Relaxed structures from a DFT study of these cases:
- tetrakis(ethylmethylamido)hafnium adsorbed on a full inhibitor layer of ethanol (bound by EtOH + OH* → C2H5O* + H2O; 5.9 per nm²) on amorphous HfO2 with 6.7 OH per nm²
- the reaction [C2H5O]* + Hf(NEtMe)4 → NEtMe* + [C2H5O]Hf(NEtMe)3 (Hf(NEtMe)4 = tetrakis(ethylmethylamido)hafnium) at a full inhibitor layer of ethanol (bound by EtOH + OH* → C2H5O* + H2O; 5.9 per nm²) on amorphous HfO2 with 6.7 OH per nm²
- the reaction O-H* + Hf(NEtMe)4 → O-Hf(NEtMe)3* + HNEtMe (Hf(NEtMe)4 = tetrakis(ethylmethylamido)hafnium) at a full inhibitor layer of ethanol (bound by EtOH + OH* → C2H5O* + H2O; 5.9 per nm²) on amorphous HfO2 with 6.7 OH per nm²
- tetrakis(ethylmethylamido)hafnium adsorbed on a full inhibitor layer of ethanol (bound by EtOH + OH* → C2H5O* + H2O; 5.9 per nm²), less one molecule per cell, on amorphous HfO2 with 6.7 OH per nm²
- the reaction Hf(NEtMe)4 → HfC12H32N4(H)* (in which the surface's O-H bond parts, with what it took from the surface in brackets; Hf(NEtMe)4 = tetrakis(ethylmethylamido)hafnium) at a full inhibitor layer of ethanol (bound by EtOH + OH* → C2H5O* + H2O; 5.9 per nm²), less one molecule per cell, on amorphous HfO2 with 6.7 OH per nm²
- the reaction [C2H5O]* + Hf(NEtMe)4 → NEtMe* + [C2H5O]Hf(NEtMe)3 (Hf(NEtMe)4 = tetrakis(ethylmethylamido)hafnium) at a full inhibitor layer of ethanol (bound by EtOH + OH* → C2H5O* + H2O; 5.9 per nm²), less one molecule per cell, on amorphous HfO2 with 6.7 OH per nm²
- the reaction O-H* + Hf(NEtMe)4 → O-Hf(NEtMe)3* + HNEtMe (Hf(NEtMe)4 = tetrakis(ethylmethylamido)hafnium) at a full inhibitor layer of ethanol (bound by EtOH + OH* → C2H5O* + H2O; 5.9 per nm²), less one molecule per cell, on amorphous HfO2 with 6.7 OH per nm²

They can include metastable forms and reference structures, such as a clean host or a free molecule. Learned potentials proposed many of the starting structures, and made any amorphous part.

A slab (C24H70Hf29N4O63), relaxed in r2SCAN+rVV10 with the first 49 atoms held:
190
Lattice="11.0452 0 0 -0.3012 10.8186 0 0 0 32.5" pbc="T T F"
H 3.936 6.808 6
O 4.147 7.473 6.655
H 0.503 1.544 7.021
H 2.618 3.776 7.005
O 1.034 0.885 7.479
O 1.971 3.436 7.627
H 6.892 8.544 7.691
O 1.544 9.102 7.87
O 9.528 8.735 8.066
Hf 3.057 7.979 8.209
H 4.377 10.627 8.22
O 2.018 6.307 8.3
O 4.565 9.685 8.312
O 6.901 8.257 8.61
Hf -0.088 9.996 8.559
O 10.165 4.413 8.75
Hf 2.333 1.742 8.914
O 4.261 1.958 8.916
Hf 1.026 4.792 8.981
H 6.879 6.044 8.958
O 9.872 0.572 9.287
O 6.962 5.309 9.578
O 7.571 2.533 9.751
Hf 8.725 8.243 9.782
O 1.72 0.124 9.932
Hf 5.617 9.168 10.042
O 1.548 3.061 10.13
Hf 8.717 4.309 10.109
O 3.958 7.954 10.117
Hf 5.618 2.347 10.356
O 9.403 6.454 10.389
O 10.53 9.066 10.431
O 5.564 0.263 10.567
Hf 8.797 1.012 10.78
O 7.66 9.826 10.836
O 0.983 5.385 10.872
O 5.046 4.194 10.951
O 6.887 7.56 10.973
O 9.74 2.813 11.216
Hf 6.206 5.764 11.69
O 1.466 8.172 11.661
Hf 0.733 10.249 11.7
Hf -0.152 6.857 11.828
Hf 0.517 3.438 11.92
O 7.726 4.499 11.956
O 4.279 2.079 12.061
O 6.846 1.814 12.203
Hf 3.387 7.977 12.179
O 5.192 9.052 12.168
O 9.968 0.181 12.262
O 4.176 6.12 12.349
O 0.999 1.493 12.357
Hf 5.161 0.298 12.634
O 10.281 5.039 12.586
O 2.785 10.191 12.552
Hf 4.037 3.961 12.817
O 9.406 8.106 12.804
Hf 7.38 8.681 12.751
O 2.069 4.001 13.156
O 6.753 6.88 13.462
O 6.713 10.46 13.478
Hf 7.474 3.149 13.589
O 5.798 4.307 13.622
O 0.444 9.915 13.732
O 0.4 6.87 13.9
Hf 10.783 1.072 13.996
O -0.062 3.16 14.209
O 3.018 8.115 14.242
O 8.856 1.747 14.294
O 4.476 0.046 14.535
Hf 10.244 5.15 14.567
Hf 10.157 8.61 14.749
O 8.294 4.706 14.832
Hf 2.25 10.089 14.754
O 3.857 2.791 14.887
O 7.911 8.745 14.876
O 6.53 1.876 15.011
H 5.69 5.004 14.951
Hf 7.885 0.149 15.14
O 1.538 1.236 15.101
Hf 1.87 3.346 15.126
O 3.224 5.213 15.136
Hf 1.931 6.792 15.345
Hf 7.478 6.652 15.386
O 9.605 10.523 15.394
O 9.511 6.838 15.599
O 0.76 5.042 15.804
O 5.806 5.455 15.862
O 0.994 8.624 15.859
Hf 4.846 1.447 15.954
O 6.502 0.029 16.722
O 3.073 10.791 16.682
H 7.814 3.149 17.047
Hf 4.185 4.871 16.968
H 5.997 9.99 17.115
O 2.497 3.52 17.193
O 2.917 6.616 17.212
O 7.145 7.341 17.228
O 5.146 2.933 17.439
H 8.48 8.912 17.419
H 2.95 8.588 17.73
C 2.566 0.141 17.845
H 2.003 1.075 17.758
H 7.285 4.605 17.896
H 1.532 10.146 17.885
C 7.453 3.532 18.005
C 7.945 8.163 18.03
H 9.91 0.317 18.067
H 0.771 2.843 18.097
H 0.993 4.594 18.118
C 1.516 3.64 18.235
H 9.617 6.816 18.161
C 2.928 7.619 18.229
C 6.187 2.821 18.429
H 0.803 7.652 18.54
H 6.396 1.756 18.586
O 4.869 5.418 18.7
H 7.301 8.738 18.717
H 8.226 3.378 18.76
C 8.959 7.369 18.835
H 3.85 7.513 18.801
C 3.442 0.15 19.079
C 9.662 0.475 19.121
H 4.139 0.993 19.05
C 1.715 7.51 19.122
H 3.726 10.05 19.145
H 9.258 1.487 19.223
H 5.804 3.232 19.369
H 8.573 10.587 19.394
H 8.454 6.654 19.488
H 5.8 7.067 19.476
H 9.571 8.032 19.454
C 2.15 3.537 19.604
H 1.673 6.531 19.608
H 0.63 0.995 19.65
H 2.664 2.584 19.735
H 2.879 4.337 19.749
C 5.565 6.029 19.743
H -0.028 10.1 19.806
H 6.532 5.521 19.872
H 1.748 8.278 19.901
H 2.842 0.241 19.987
C 10.898 0.287 19.984
H 5.755 9.64 20.29
H 1.384 3.626 20.379
H 8.938 4.446 20.515
H 10.181 3.192 20.693
H 5.885 0.494 20.799
C 4.79 5.98 21.049
H 3.844 6.52 20.965
H 7.577 8.326 21.066
C 9.411 3.752 21.227
C 5.797 10.306 21.171
H 4.571 4.947 21.33
N 10.655 0.485 21.4
H 6.904 4.268 21.682
H 3.723 9.942 21.702
N 7.133 10.293 21.726
H 1.601 1.054 21.849
N 8.439 2.851 21.819
H 5.377 6.434 21.852
H 9.914 4.375 21.985
C 7.632 8.949 21.971
H 0.972 10.139 22.01
C 0.836 0.323 22.156
Hf 8.827 0.875 22.235
C 4.712 9.889 22.162
H 5.793 2.117 22.273
H 8.69 8.978 22.271
C 7.362 3.606 22.434
H 4.859 8.865 22.508
H 7.093 8.424 22.773
C 6.288 2.719 23.041
H 4.723 10.547 23.034
H 0.658 0.451 23.225
H 7.765 4.277 23.215
H 5.522 3.321 23.533
H 6.709 2.044 23.795
N 9.113 0.721 24.24
H 10.081 2.585 24.21
H 7.608 9.889 24.6
H 9.975 9.109 24.834
C 9.827 1.788 24.917
C 8.343 10.498 25.135
H 10.768 1.452 25.375
H 9.215 2.238 25.715
C 9.451 9.589 25.664
H 8.11 0.134 25.986
H 10.185 10.147 26.249
H 9.038 8.81 26.308

A slab (C12H38Hf28O63), relaxed in r2SCAN+rVV10 with the first 49 atoms held:
141
Lattice="11.0452 0 0 -0.3012 10.8186 0 0 0 30" pbc="T T F"
H 3.936 6.808 6
O 4.147 7.473 6.655
H 0.503 1.544 7.021
H 2.618 3.776 7.005
O 1.034 0.885 7.479
O 1.971 3.436 7.627
H 6.892 8.544 7.691
O 1.544 9.102 7.87
O 9.528 8.735 8.066
Hf 3.057 7.979 8.209
H 4.377 10.627 8.22
O 2.018 6.307 8.3
O 4.565 9.685 8.312
O 6.901 8.257 8.61
Hf -0.088 9.996 8.559
O 10.165 4.413 8.75
Hf 2.333 1.742 8.914
O 4.261 1.958 8.916
Hf 1.026 4.792 8.981
H 6.879 6.044 8.958
O 9.872 0.572 9.287
O 6.962 5.309 9.578
O 7.571 2.533 9.751
Hf 8.725 8.243 9.782
O 1.72 0.124 9.932
Hf 5.617 9.168 10.042
O 1.548 3.061 10.13
Hf 8.717 4.309 10.109
O 3.958 7.954 10.117
Hf 5.618 2.347 10.356
O 9.403 6.454 10.389
O 10.53 9.066 10.431
O 5.564 0.263 10.567
Hf 8.797 1.012 10.78
O 7.66 9.826 10.836
O 0.983 5.385 10.872
O 5.046 4.194 10.951
O 6.887 7.56 10.973
O 9.74 2.813 11.216
Hf 6.206 5.764 11.69
O 1.466 8.172 11.661
Hf 0.733 10.249 11.7
Hf -0.152 6.857 11.828
Hf 0.517 3.438 11.92
O 7.726 4.499 11.956
O 4.279 2.079 12.061
O 6.846 1.814 12.203
Hf 3.387 7.977 12.179
O 5.192 9.052 12.168
O 9.971 0.179 12.261
O 4.174 6.12 12.347
O 1 1.493 12.356
Hf 5.154 0.295 12.633
O 10.281 5.04 12.587
O 2.787 10.191 12.552
Hf 4.039 3.961 12.818
O 9.406 8.107 12.805
Hf 7.378 8.682 12.752
O 2.071 4 13.152
O 6.754 6.882 13.466
O 6.71 10.46 13.477
Hf 7.475 3.15 13.587
O 5.8 4.311 13.621
O 0.447 9.913 13.733
O 0.397 6.873 13.902
Hf 10.785 1.071 13.994
O -0.06 3.161 14.209
O 3.019 8.115 14.241
O 8.857 1.748 14.286
O 4.472 0.042 14.54
Hf 10.241 5.152 14.568
Hf 10.155 8.61 14.747
O 8.293 4.708 14.835
Hf 2.247 10.089 14.764
O 3.862 2.792 14.888
O 7.913 8.748 14.876
O 6.532 1.879 15.012
H 5.696 5.001 14.959
Hf 7.887 0.153 15.134
O 1.543 1.234 15.097
Hf 1.872 3.347 15.12
O 3.225 5.211 15.13
Hf 1.933 6.792 15.341
Hf 7.476 6.658 15.392
O 9.606 10.524 15.387
O 9.509 6.841 15.606
O 0.762 5.044 15.798
O 5.81 5.451 15.87
O 0.999 8.624 15.861
Hf 4.846 1.442 15.952
O 6.501 0.025 16.715
O 3.075 10.795 16.705
Hf 4.182 4.862 16.966
H 7.831 3.099 17.1
H 5.993 9.979 17.088
O 2.492 3.517 17.189
O 2.92 6.608 17.207
O 7.125 7.362 17.226
O 5.147 2.928 17.434
H 8.46 8.926 17.468
H 2.001 1.058 17.799
H 2.947 8.571 17.759
C 2.573 0.128 17.875
H 7.306 4.564 17.931
H 1.547 10.127 17.908
H 0.72 2.871 18.02
C 7.454 3.49 18.048
H 0.985 4.613 18.078
C 7.907 8.173 18.058
C 1.479 3.645 18.198
H 9.563 6.809 18.206
C 2.906 7.594 18.241
C 6.165 2.801 18.443
H 0.772 7.601 18.477
H 6.351 1.733 18.604
O 4.846 5.384 18.712
H 7.25 8.739 18.738
H 8.21 3.325 18.822
H 3.809 7.473 18.838
C 8.898 7.36 18.874
C 3.444 0.138 19.116
H 4.118 0.999 19.109
C 1.664 7.472 19.092
H 3.749 10.05 19.175
H 5.768 3.22 19.372
H 8.373 6.644 19.508
H 5.778 7.002 19.548
H 9.504 8.011 19.51
C 2.057 3.505 19.588
H 1.619 6.495 19.579
H 2.512 2.526 19.734
H 2.82 4.265 19.761
C 5.531 5.958 19.783
H 6.49 5.438 19.914
H 1.659 8.242 19.869
H 2.832 0.2 20.019
H 1.266 3.635 20.331
H 3.78 6.398 20.978
C 4.736 5.878 21.073
H 4.532 4.838 21.337
H 5.296 6.335 21.892

A slab (C24H70Hf29N4O63), relaxed in r2SCAN+rVV10 with the first 49 atoms held:
190
Lattice="11.0452 0 0 -0.3012 10.8186 0 0 0 32.5" pbc="T T F"
H 3.936 6.808 6
O 4.147 7.473 6.655
H 0.503 1.544 7.021
H 2.618 3.776 7.005
O 1.034 0.885 7.479
O 1.971 3.436 7.627
H 6.892 8.544 7.691
O 1.544 9.102 7.869
O 9.528 8.735 8.066
Hf 3.057 7.979 8.209
H 4.377 10.627 8.22
O 2.018 6.307 8.3
O 4.565 9.685 8.312
O 6.901 8.257 8.61
Hf -0.088 9.996 8.559
O 10.165 4.413 8.75
Hf 2.333 1.742 8.914
O 4.261 1.958 8.916
Hf 1.026 4.792 8.981
H 6.879 6.044 8.958
O 9.872 0.572 9.287
O 6.962 5.309 9.578
O 7.571 2.533 9.751
Hf 8.725 8.243 9.782
O 1.72 0.124 9.932
Hf 5.617 9.168 10.042
O 1.548 3.061 10.13
Hf 8.717 4.309 10.109
O 3.958 7.954 10.117
Hf 5.618 2.347 10.356
O 9.403 6.454 10.389
O 10.53 9.066 10.431
O 5.564 0.263 10.567
Hf 8.797 1.012 10.78
O 7.66 9.826 10.836
O 0.983 5.385 10.872
O 5.046 4.194 10.951
O 6.887 7.56 10.973
O 9.74 2.813 11.216
Hf 6.206 5.764 11.69
O 1.466 8.172 11.661
Hf 0.733 10.249 11.7
Hf -0.152 6.857 11.828
Hf 0.517 3.438 11.92
O 7.726 4.499 11.956
O 4.279 2.079 12.061
O 6.846 1.814 12.203
Hf 3.387 7.977 12.179
O 5.192 9.052 12.168
O 9.941 0.193 12.281
O 0.991 1.494 12.367
O 4.178 6.126 12.352
Hf 5.22 0.293 12.647
O 10.27 5.048 12.569
O 2.775 10.179 12.559
Hf 4.018 3.962 12.786
O 9.406 8.116 12.809
Hf 7.368 8.708 12.772
O 2.041 4.067 13.141
O 6.754 6.896 13.451
Hf 7.438 3.122 13.625
O 5.772 4.282 13.644
O 6.682 10.427 13.594
O 0.435 9.925 13.727
O 0.403 6.869 13.892
Hf 10.745 1.075 14.004
O 10.955 3.172 14.174
O 3.004 8.116 14.251
O 8.83 1.752 14.41
O 4.468 0.051 14.524
Hf 10.222 5.154 14.543
O 3.764 2.799 14.687
Hf 10.152 8.61 14.739
Hf 2.249 10.07 14.717
O 8.267 4.727 14.801
H 5.566 5.199 14.949
O 7.941 8.722 14.92
O 1.499 1.279 15.118
O 6.474 1.786 15.094
Hf 1.815 3.381 15.086
O 3.186 5.247 15.15
Hf 7.925 0.105 15.348
Hf 1.884 6.814 15.348
Hf 7.506 6.661 15.377
O 9.654 10.51 15.427
O 9.547 6.827 15.589
Hf 4.676 1.572 15.834
O 0.717 5.034 15.808
O 5.701 5.672 15.829
O 0.984 8.644 15.863
O 3.372 0.023 16.618
H 7.749 3.589 16.729
Hf 4.123 5.018 16.984
O 5.094 3.152 17.145
O 2.534 3.541 17.147
O 7.474 0.017 17.287
H 10.738 1.607 17.258
O 2.77 6.646 17.268
O 7.365 7.103 17.302
H 8.984 1.802 17.409
H 5.752 9.15 17.389
H 1.646 0.664 17.493
C 7.367 3.785 17.729
H 9.094 8.16 17.702
C 2.558 0.122 17.77
H 7.096 4.837 17.792
H 6.461 1.856 17.94
H 4.076 9.178 17.936
C 9.901 1.631 17.961
C 6.185 2.912 18.036
H 0.693 3.94 17.965
H 0.197 7.24 18.035
H 9.62 10.45 17.99
H 1.947 9.937 18.058
C 1.605 3.386 18.22
C 8.275 7.615 18.208
C 5.097 8.918 18.224
H 1.338 2.334 18.266
H 8.162 3.603 18.447
H 9.401 5.807 18.443
H 5.13 7.834 18.381
H 2.364 8.269 18.448
C 2.294 7.183 18.498
H 3.606 1.804 18.594
N 9.807 0.357 18.701
H 10.046 2.447 18.665
H 0.742 5.697 18.657
O 4.734 5.358 18.801
C 0.872 6.769 18.75
H 0.226 9.211 18.781
C 3.33 0.789 18.882
H 7.76 8.345 18.86
H 5.815 3.078 19.042
H 4.249 0.232 19.077
C 8.855 6.512 19.073
H 2.966 6.852 19.29
H 0.711 0.832 19.351
N 5.51 9.64 19.429
Hf 7.274 10.721 19.438
C 2.117 3.808 19.581
H 2.359 4.865 19.632
H 8.058 5.973 19.579
C 10.919 0.214 19.673
H 2.76 0.848 19.812
H 9.53 6.908 19.827
H 0.575 7.061 19.757
C -0.006 9.592 19.774
H 3.01 3.254 19.865
H 5.907 6.625 19.862
H 6.288 4.924 20.05
C 5.453 5.634 19.961
H 10.232 8.995 20.198
H 3.62 9.168 20.182
H 1.336 3.604 20.321
H 8.17 3.562 20.356
H 0.886 9.483 20.396
N 7.293 1.648 20.519
C 4.67 9.147 20.52
H 10.594 0.598 20.641
H 5.2 1.469 20.587
H 9.293 2.247 20.637
H 7.105 7.812 20.724
H 4.887 8.085 20.68
C 8.304 2.622 20.917
H 5.8 3.075 20.99
C 6.004 2 21.092
N 8.009 9.659 21.119
C 4.625 5.569 21.233
H 3.785 6.266 21.206
H 4.228 4.566 21.399
C 7.675 8.306 21.505
H 8.553 7.679 21.714
C 4.749 9.867 21.856
H 4.145 10.773 21.866
H 9.138 0.547 21.984
H 5.254 5.833 22.087
H 5.774 10.137 22.108
H 5.938 1.766 22.163
C 8.536 10.364 22.282
C 8.329 3.011 22.398
H 7.06 8.294 22.422
H 10.56 9.536 22.365
H 9.188 3.661 22.581
H 4.368 9.21 22.642
H 7.435 3.569 22.676
C 9.708 9.716 23.022
H 7.725 10.508 23.024
H 8.404 2.147 23.059
H 9.43 8.766 23.479
H 10.037 10.38 23.825

A slab (C21H61Hf29N3O63), relaxed in r2SCAN+rVV10 with the first 49 atoms held:
177
Lattice="11.0452 0 0 -0.3012 10.8186 0 0 0 32.5" pbc="T T F"
H 3.936 6.808 6
O 4.147 7.473 6.655
H 0.503 1.544 7.021
H 2.618 3.776 7.005
O 1.034 0.885 7.479
O 1.971 3.436 7.627
H 6.892 8.544 7.691
O 1.544 9.102 7.869
O 9.528 8.735 8.066
Hf 3.057 7.979 8.209
H 4.377 10.627 8.22
O 2.018 6.307 8.3
O 4.565 9.685 8.312
O 6.901 8.257 8.61
Hf -0.088 9.996 8.559
O 10.165 4.413 8.75
Hf 2.333 1.742 8.914
O 4.261 1.958 8.916
Hf 1.026 4.792 8.981
H 6.879 6.044 8.958
O 9.872 0.572 9.287
O 6.962 5.309 9.578
O 7.571 2.533 9.751
Hf 8.725 8.243 9.782
O 1.72 0.124 9.932
Hf 5.617 9.168 10.042
O 1.548 3.061 10.13
Hf 8.717 4.309 10.109
O 3.958 7.954 10.117
Hf 5.618 2.347 10.356
O 9.403 6.454 10.389
O 10.53 9.066 10.431
O 5.564 0.263 10.567
Hf 8.797 1.012 10.78
O 7.66 9.826 10.836
O 0.983 5.385 10.872
O 5.046 4.194 10.951
O 6.887 7.56 10.973
O 9.74 2.813 11.216
Hf 6.206 5.764 11.69
O 1.466 8.172 11.661
Hf 0.733 10.249 11.7
Hf -0.152 6.857 11.828
Hf 0.517 3.438 11.92
O 7.726 4.499 11.956
O 4.279 2.079 12.061
O 6.846 1.814 12.203
Hf 3.387 7.977 12.179
O 5.192 9.052 12.168
O 9.972 0.194 12.26
O 4.175 6.126 12.348
O 1.01 1.501 12.357
Hf 5.209 0.288 12.649
O 10.267 5.048 12.57
O 2.789 10.183 12.566
Hf 4.011 3.963 12.776
O 9.398 8.118 12.815
Hf 7.361 8.692 12.781
O 2.04 4.074 13.143
O 6.751 6.883 13.457
Hf 7.428 3.138 13.612
O 5.764 4.288 13.628
O 6.69 10.429 13.577
O 0.45 9.916 13.721
O 0.4 6.872 13.891
Hf 10.774 1.081 13.986
O -0.081 3.173 14.182
O 3.005 8.108 14.252
O 8.84 1.764 14.35
Hf 10.216 5.155 14.545
O 4.476 0.026 14.551
O 3.771 2.814 14.697
Hf 10.15 8.607 14.741
Hf 2.244 10.068 14.736
O 8.263 4.717 14.818
H 5.535 5.192 14.941
O 7.922 8.718 14.952
O 1.531 1.272 15.091
O 6.463 1.785 15.082
Hf 1.815 3.39 15.097
O 3.174 5.236 15.172
Hf 7.968 0.151 15.286
Hf 7.503 6.636 15.404
Hf 1.883 6.815 15.354
O 9.665 10.52 15.361
O 9.542 6.827 15.587
Hf 4.662 1.569 15.829
O 0.712 5.049 15.804
O 5.683 5.636 15.83
O 0.986 8.642 15.862
O 3.352 0.026 16.67
H 7.751 3.042 16.786
Hf 4.118 4.996 17.004
O 5.068 3.106 17.206
O 2.475 3.527 17.172
O 7.66 0.202 17.26
O 2.789 6.648 17.279
O 7.375 6.876 17.356
H 1.656 0.848 17.483
H 6.05 9.056 17.603
C 7.42 3.441 17.742
H 7.315 4.522 17.652
C 2.49 0.209 17.79
H 0.675 4.205 17.911
H 8.991 8.03 17.91
H 4.347 9.303 17.976
H 0.33 7.423 18.118
H 1.752 10.061 18.055
H 6.184 1.741 18.225
H 1.023 2.501 18.217
C 6.106 2.835 18.15
C 1.466 3.503 18.196
H 9.567 5.595 18.2
C 8.269 7.312 18.333
H 2.576 8.405 18.307
C 5.295 8.934 18.381
H 8.179 3.227 18.495
C 2.442 7.338 18.479
H 5.211 7.858 18.548
H 3.676 1.776 18.644
O 4.804 5.404 18.778
H 10.682 0.011 18.911
C 3.263 0.811 18.942
C 1.021 7.05 18.875
H 0.847 5.986 18.993
C 9.016 6.151 18.963
H 10.567 9.1 19.02
H 5.772 3.193 19.12
H 7.712 7.848 19.111
H 4.088 0.166 19.247
Hf 7.318 10.776 19.237
H 3.147 7.034 19.255
H 8.321 5.469 19.45
C 1.995 3.853 19.571
H 2.438 4.847 19.591
N 5.677 9.649 19.608
C 10.307 9.986 19.613
H 9.725 6.502 19.711
H 2.618 0.988 19.803
H 0.795 7.539 19.825
H 2.752 3.152 19.913
C 5.555 5.642 19.93
H 5.987 6.647 19.889
H 6.406 4.952 19.954
H 9.651 1.796 20.099
N 8.938 9.894 20.088
H 1.165 3.84 20.284
H 1.306 10.085 20.307
N 7.606 1.597 20.499
H 3.834 9.128 20.452
H 8.865 3.278 20.618
C 4.896 9.191 20.741
C 0.3 10.15 20.72
C 8.902 2.188 20.801
H 5.569 1.955 20.853
H 5.187 8.162 20.995
H 9.203 8.014 21.051
H 0.498 0.288 21.237
H 6.63 3.324 21.216
C 4.742 5.471 21.201
H 3.891 6.155 21.224
C 8.741 8.998 21.211
C 6.548 2.227 21.253
H 4.362 4.451 21.285
H 7.674 8.819 21.367
H 0.211 9.357 21.464
H 4.807 0.196 21.84
C 5.014 10.061 21.978
H 5.367 5.676 22.073
C 9.394 1.946 22.226
H 9.141 9.396 22.154
H 6.058 10.271 22.224
H 6.547 1.946 22.316
H 9.428 0.875 22.434
H 10.396 2.36 22.366
H 4.56 9.557 22.833
H 8.737 2.419 22.957

A slab (C12H38Hf28O63), relaxed in r2SCAN+rVV10 with the first 49 atoms held:
141
Lattice="11.0452 0 0 -0.3012 10.8186 0 0 0 30" pbc="T T F"
H 3.936 6.808 6
O 4.147 7.473 6.655
H 0.503 1.544 7.021
H 2.618 3.776 7.005
O 1.034 0.885 7.479
O 1.971 3.436 7.627
H 6.892 8.544 7.691
O 1.544 9.102 7.87
O 9.528 8.735 8.066
Hf 3.057 7.979 8.209
H 4.377 10.627 8.22
O 2.018 6.307 8.3
O 4.565 9.685 8.312
O 6.901 8.257 8.61
Hf -0.088 9.996 8.559
O 10.165 4.413 8.75
Hf 2.333 1.742 8.914
O 4.261 1.958 8.916
Hf 1.026 4.792 8.981
H 6.879 6.044 8.958
O 9.872 0.572 9.287
O 6.962 5.309 9.578
O 7.571 2.533 9.751
Hf 8.725 8.243 9.782
O 1.72 0.124 9.932
Hf 5.617 9.168 10.042
O 1.548 3.061 10.13
Hf 8.717 4.309 10.109
O 3.958 7.954 10.117
Hf 5.618 2.347 10.356
O 9.403 6.454 10.389
O 10.53 9.066 10.431
O 5.564 0.263 10.567
Hf 8.797 1.012 10.78
O 7.66 9.826 10.836
O 0.983 5.385 10.872
O 5.046 4.194 10.951
O 6.887 7.56 10.973
O 9.74 2.813 11.216
Hf 6.206 5.764 11.69
O 1.466 8.172 11.661
Hf 0.733 10.249 11.7
Hf -0.152 6.857 11.828
Hf 0.517 3.438 11.92
O 7.726 4.499 11.956
O 4.279 2.079 12.061
O 6.846 1.814 12.203
Hf 3.387 7.977 12.179
O 5.192 9.052 12.168
O 9.969 0.179 12.261
O 4.176 6.121 12.35
O 1.002 1.49 12.355
Hf 5.156 0.297 12.632
O 10.277 5.04 12.584
O 2.786 10.188 12.551
Hf 4.042 3.963 12.821
O 9.408 8.107 12.805
Hf 7.378 8.679 12.752
O 2.073 4.002 13.149
O 6.758 6.879 13.469
O 6.71 10.46 13.475
Hf 7.468 3.154 13.59
O 5.798 4.317 13.632
O 0.447 9.911 13.732
O 0.398 6.868 13.899
Hf 10.78 1.069 13.991
O -0.062 3.156 14.194
O 3.018 8.111 14.243
O 8.854 1.751 14.288
O 4.47 0.042 14.536
Hf 10.236 5.147 14.563
Hf 10.157 8.61 14.747
O 8.288 4.708 14.842
Hf 2.248 10.081 14.761
O 3.859 2.789 14.881
O 7.909 8.746 14.873
O 6.528 1.878 15.014
H 5.686 5.042 14.988
Hf 7.884 0.154 15.132
O 1.539 1.231 15.099
Hf 1.868 3.335 15.111
O 3.23 5.216 15.133
Hf 1.926 6.784 15.338
Hf 7.482 6.668 15.404
O 9.604 10.524 15.381
O 9.515 6.836 15.6
O 0.759 5.029 15.788
O 5.801 5.489 15.896
O 0.996 8.62 15.857
Hf 4.842 1.439 15.951
O 6.494 0.019 16.709
O 3.079 10.776 16.7
Hf 4.16 4.855 16.973
H 7.818 3.149 17.082
H 5.982 9.968 17.072
O 2.487 3.491 17.178
O 2.846 6.564 17.233
O 7.228 7.401 17.258
H 8.445 9.072 17.306
O 5.143 2.931 17.429
H 2.031 1.049 17.816
C 2.585 0.108 17.875
C 8.147 8.219 17.94
H 2.775 8.49 17.896
H 1.543 10.12 17.901
H 0.74 2.768 17.995
C 7.447 3.514 18.043
H 7.289 4.591 17.954
H 0.928 4.521 18.055
H 9.072 7.658 18.142
C 1.463 3.575 18.179
H 0.552 7.419 18.335
C 2.704 7.486 18.315
C 6.167 2.806 18.433
H 6.366 1.739 18.581
O 4.807 5.375 18.721
H 8.21 3.336 18.805
C 1.385 7.308 19.033
H 3.539 7.341 18.999
C 3.463 0.082 19.112
H 4.154 0.93 19.114
H 6.649 9.279 19.096
C 7.604 8.767 19.247
H 3.752 9.983 19.153
H 5.768 3.211 19.367
H 1.325 6.325 19.504
C 2.038 3.457 19.572
H 5.491 7.075 19.624
H 2.552 2.506 19.71
H 8.309 9.489 19.666
H 2.754 4.259 19.757
H 6.495 5.651 19.831
C 5.451 5.994 19.793
H 1.28 8.067 19.813
H 2.858 0.141 20.019
H 7.452 7.974 19.978
H 1.238 3.532 20.312
C 4.759 5.694 21.11
H 3.733 6.069 21.105
H 4.727 4.619 21.296
H 5.293 6.171 21.936
